Crystal	Space group	Case	Theory	Remark	Result
silicon-I	-	V$_{\mathrm{Si}}$-H$_{\mathrm{i}}$, charge 0, Cs symmetry, local vibrational mode: the highest of 3, mainly a stretch of Si-H	r²SCAN	-	kinetic energy distribution (KED) fraction for the H atom in the defect 0.97; kinetic energy fraction of the mode localized on a Si neighbor at 1.49 Å from the defect H 0.03; displacement angle θ relative to ⟨111⟩ (defect H) 3 degrees
corundum (alumina)	-	Cl$_{\mathrm{O}}$-O$_{\mathrm{i}}$, charge +1, C1 symmetry, local vibrational mode: the only one, mainly a stretch of O-O	r²SCAN	the structure may be metastable in r2SCAN	kinetic energy distribution (KED) fraction for the O atom in the defect 0.49; fraction of the mode's kinetic energy on one O atom 1.42 Å from the defect O atom 0.46; modal KE fraction (Al neighbour, 1.74 Å from defect O) 0.03; inclination to the c axis of the motion of the oxygen atom in the defect 84 degrees
α-quartz silica	P3$_2$21	P$_{\mathrm{Si}}$-H$_{\mathrm{i}}$, charge 0, C1 symmetry, local vibrational mode: the 4th highest of 6, in a phonon gap	r²SCAN	-	fraction of the mode's kinetic energy on a nearby Si atom (smaller contribution of 2 such atoms) 0.05; kinetic energy distribution (KED) fraction for the H atom in the defect 0.04
B4 zinc oxide	-	N$_{\mathrm{i}}$, charge +1, Cs symmetry, local vibrational mode: the 2nd highest of 2, mostly of atoms other than the defect's N, in a phonon gap	r²SCAN	-	modal KE fraction (O neighbour, 1.26 Å from defect N) 0.76